DFT results

Formula  Symmetry  Functional  Remark  Enthalpy of mixing ΔH_mix from the Cm end members InSb₃STe₅ and InSb₃SSe₅ [meV/atom]
monoclinic InSSb₃Se₂Te₃  Cm  HSE06+D3(BJ)  doubtful: it includes the strain energy of another functional's geometry  -6.575